Computed values

## Cd₃In₃P₃SSe₂ (Cm), at 1.5 GPa
PBEsol results
volume: 25.5 Å³ per atom